With PBEsol, we obtain for YPt₃B (space group R-3m) a volume of 15.7 Å3/atom.

With LDA, we obtain for SnSi2O6 (space group C2) a volume of 13.4 Å3/atom.

With PBEsol, we obtain for zirconium disulfide (space group Fm-3m) (remark: doubtful) a near-Fermi-level density of states (DOS, window half-width ≈ 0.2 eV) of 0.216 states/eV per atom.

Calculations on Na₆CS (space group P-6m2) with MACE-MPA-0 (machine-learned potential) yield a Voigt–Reuss–Hill shear modulus of 5.13 GPa, a Hill-averaged Young's modulus of 14.20 GPa, a single-crystal elastic constant C11 of 32.38 GPa, a single-crystal elastic constant C12 of 28.64 GPa, a single-crystal elastic constant C13 of 10.69 GPa and a single-crystal elastic constant C33 of 26.14 GPa.

With PBEsol, we obtain for PdAuSn8 (space group C222) (+1% biaxial strain in the (001) plane) an a-axis length of 6.529 Å, a lattice constant b of 11.62 Å, a c-axis length of 6.442 Å, a volumetric mass density of 8.515 g/cm^3, an avg. NN distance rNN of 2.801 Å and a shortest Pd nearest-neighbour distance of 2.788 Å.

With r2SCAN, we obtain for yttrium oxide (space group P-42₁c) (biaxially strained by +2.4% in the (110) plane, cell otherwise fixed) an electron effective mass of 0.54 m₀.

Calculations on SnSi₂ (space group P6/mmm) with r2SCAN+D3(BJ) yield a formation energy from the elements of 0.55 eV per atom.

With PBE, we obtain for CoZrSi₂ (space group Pmn2₁) a volume of 14.3 Å3/atom.

Calculations on B₄NPAs₂ (space group P-42m) with PBEsol yield a theoretical minimum vertical band gap of 0.364 eV.

With MACE-MPA-0 (machine-learned potential), we obtain for Cu₆TaVSe₈ (space group P-4m2) ((001) biaxial strain, ε = -2%) an energy relative to the unstrained structure of 4.521 meV/atom and a mean in-plane stress σ∥ (positive = tensile) of -1.617 GPa.

Calculations on BaSrCd10 (space group P6/mmm) with PBEsol yield a volumetric mass density of 7.611 g/cm^3, an avg. NN distance rNN of 3.008 Å, an a-axis length of 6.012 Å, a c-axis length of 9.404 Å and an avg. 1NN shell distance (Cd site) of 2.950 Å.

Calculations on Li₂CoNiO₄ (space group Imma) with PBE+U yield a net spin moment of 0.12 μ_B/atom.

With MACE-MPA-0 (machine-learned potential), we obtain for Ni₇Si₄ (space group P-6m2) a volume of 11.6 Å3/atom.

Calculations on Sr₂SbVO₆ (space group Pm) (under uniaxial strain of +2% in the [100] direction) with SevenNet-l3i5 (machine-learned potential) yield an energy relative to the unstrained structure of 1.955 meV/atom and a uniaxial stress σ (positive in tension) of 1.932 GPa.

With MACE-MPA-0 (machine-learned potential), we obtain for Fe2ZrSi2 (space group I4/mmm) (-2.4% biaxial strain in the (001) plane) an energy relative to the unstrained structure of 5.185 meV/atom and a mean in-plane stress σ∥ (positive = tensile) of -2.608 GPa.

Calculations on zinc-blende InP (space group F-43m) with MACE-MPA-0 (machine-learned potential) yield a calculated Vickers hardness (empirical relation) of 4.310 GPa, a polycrystalline P-wave velocity of 4.856 km/s, an aggregate shear-wave velocity VS of 2.510 km/s and a Debye temperature ΘD from the average sound velocity of 279.8 K. Measurements on it find a Knoop hardness of 535 kgf/mm² (zincblende, 300 K), a longitudinal speed of sound of 5.13 km/s (zincblende, 300 K), a transverse speed of sound of 3.103 km/s (zincblende, 300 K, one of two shear modes) and a Debye temperature of 420 K (cubic, 300 K).

With r2SCAN, we obtain for SnSi₂CGe₂ (space group P3m1) (10 GPa) a near-Fermi-level density of states (DOS, window half-width ≈ 0.4 eV) of 0.118 states/eV per atom.

With PET-OMat-S (machine-learned potential), we obtain for L21 Ni₂CuSb a bulk modulus K of 146 GPa.

Calculations on Sc3InAl2N6 (space group P3m1) with PET-OMAD-S (machine-learned potential) yield a single-crystal elastic constant C44 of 122.7 GPa.

With PET-OMat-S (machine-learned potential), we obtain for YSc₃GaN₅ (space group R3m) a formation energy from the elements of -1.49 eV per atom.

With rev-vdW-DF2, we obtain for WMoS₃Se (space group P3m1) a theoretical minimum vertical band gap of 0.793 eV.

Calculations on a two-dimensional crystal of PbSiAs₂ with HSE06 (remark: doubtful) yield an IP of 4.10 eV.

With PET-OMat-S+D3(BJ) (machine-learned potential), we obtain for cesium hafnium chloride (space group Fm-3m) ((110) biaxial strain, ε = +1.5%) a volume of 32.0 Å3/atom.

Calculations on TaRe (space group P4/nmm) with PBE yield a formation energy from the elements of -0.16 eV per atom.